NdGeSi (Cmcm, No. 63) by MACE-MPA-0 (machine-learned potential) → formation energy -0.56 eV per atom